formula	space group	case	functional	remark	ΔE_sub [eV]
AlB2-type TiB2	P6/mmm	Ca substituting for Ti, 1 in 8	MS0	doubtful: it includes the strain energy of another functional's geometry	4.27